r2SCAN meta-GGA gives interstitial Ar (Arᵢ) diffusion in Al (space group Fm-3m) (at rest Ar takes a site of Al and pushes that atom out, at the highest saddle for diffusion in three dimensions, Ar next to 7 Al, host Al displaced off the lattice sites) an Ar Bader charge of -0.46 e and a volume of the Ar atom's Bader basin of 17.4 Å^3. r2SCAN meta-GGA predicts that the point defect Arᵢ in RuSi (space group Pm-3m) (most stable site, Ar takes a site of Si and pushes that atom out, Ar next to 8 Ru and 7 Si, host Si displaced off the lattice sites) has an Ar Bader charge of -0.18 e and a volume of the Ar atom's Bader basin of 12.9 Å^3. r2SCAN meta-GGA predicts that the point defect Arᵢ in AlRh (space group Pm-3m) (most stable site, Ar next to 2 Al and 4 Rh) has an Ar Bader charge of -0.46 e and a volume of the Ar atom's Bader basin of 13.2 Å^3.